Simulation summary

monoclinic HfO2, Rh_Hf, total magnetic moment 1 μB for q = -4 and 0 μB for q = -5
functional: HISS
remark: one charge is never the lowest (negative U)
ΔQ in the one-dimensional configuration coordinate diagram (-4/-5): 4.52 amu^½ Å
max. atomic displacement, -4/-5: 0.37 angstrom

wurtzite GaN, Re_Ga, total magnetic moment 0 μB for q = +4 and 1 μB for q = +3
functional: r²SCAN
remark: an unsure charge correction; one charge would lose its carrier to a band
ΔQ in the one-dimensional configuration coordinate diagram (+4/+3): 1.31 amu^½ Å
max. atomic displacement, +4/+3: 0.06 angstrom

β-Ga2O3 (C2/m), C on O's site, on the O site with 4 Ga neighbours at a mean 2.01 Å, net spin 1 μB at charge -1 and 0 μB at charge -2, in a metastable form at charge -1
functional: HSE06
ΔQ in the one-dimensional configuration coordinate diagram (-1/-2): 2.20 amu^½ Å
max. atomic displacement, -1/-2: 0.12 angstrom

diamond cubic Si (Fd-3m), interstitial Ta, net spin 2 μB at charge +1 and 1 μB at charge 0
functional: r²SCAN
remark: the spin is unsure
ΔQ in the one-dimensional configuration coordinate diagram (+1/0): 1.02 amu^½ Å
max. atomic displacement, +1/0: 0.07 angstrom

α-quartz SiO2 (P3221), Pd_Si, total magnetic moment 0 μB for q = -2 and 1 μB for q = -3
functional: r²SCAN
remark: an unsure charge correction; one charge would lose its carrier to a band; a lower state was found
ΔQ in the one-dimensional configuration coordinate diagram (-2/-3): 11.94 amu^½ Å
max. atomic displacement, -2/-3: 1.21 angstrom

beta-Si3N4 (P63/m), N_i, total magnetic moment 1 μB for q = +2 and 0 μB for q = +1
functional: r²SCAN
remark: one charge would lose its carrier to a band
ΔQ in the one-dimensional configuration coordinate diagram (+2/+1): 3.34 amu^½ Å
max. atomic displacement, +2/+1: 0.40 angstrom

zinc-blende GaAs (F-43m), Pt_Ga, total magnetic moment 2 μB for q = +1 and 3 μB for q = 0
functional: DD-r²SCAN
remark: the spin is unsure
ΔQ in the one-dimensional configuration coordinate diagram (+1/0): 1.76 amu^½ Å
max. atomic displacement, +1/0: 0.06 angstrom

4H-SiC, Pd_Si, Si_h site, net magnetic moment 1 μB when the charge is +1 and 2 μB when it is 0
functional: HSE06
ΔQ in the one-dimensional configuration coordinate diagram (+1/0): 0.73 amu^½ Å
max. atomic displacement, +1/0: 0.09 angstrom

zinc-blende Si0.5Ge0.5 (F-43m), C_Si–V_Si center, atomically ordered alloy, net magnetization 1 μB/cell (q = +1), 0 μB/cell (q = 0)
functional: DD-r²SCAN
remark: the same atoms are lower as another defect; the spin is unsure; may be a broken-symmetry spin state
ΔQ in the one-dimensional configuration coordinate diagram (+1/0): 1.64 amu^½ Å
max. atomic displacement, +1/0: 0.10 angstrom

InGaZnO4 (P2/m), W_In, ordered cation arrangement, at the In site with 6 O nearest neighbours, mean distance 2.19 Å, net magnetization 1 μB in charge state +2 and 2 μB in charge state +1
functional: HSE06
ΔQ in the one-dimensional configuration coordinate diagram (+2/+1): 1.85 amu^½ Å
max. atomic displacement, +2/+1: 0.12 angstrom

baddeleyite (ZrO2), Co_Zr, total magnetic moment 4 μB for q = +1 and 5 μB for q = 0
functional: DD-r²SCAN
remark: the same atoms are lower as another defect; the spin is unsure
ΔQ in the one-dimensional configuration coordinate diagram (+1/0): 1.95 amu^½ Å
max. atomic displacement, +1/0: 0.18 angstrom

zinc-blende InP, Au_In, total magnetic moment 2 μB for q = 0 and 1 μB for q = -1
functional: DD-r²SCAN
remark: the spin is unsure
ΔQ in the one-dimensional configuration coordinate diagram (0/-1): 2.91 amu^½ Å
max. atomic displacement, 0/-1: 0.12 angstrom